First-principles data

triclinic scandium thiophosphate [P1̄]
functional: the RPA on a reaction (on r²SCAN's orbitals)
ΔE_RPA for loss of S(s): 0.39 eV per S atom